Computed values

Task: estimate the r2SCAN meta-GGA result for CsAgZnTe2 [I-4m2].
Answer: average volume per atom 32 Å^3/atom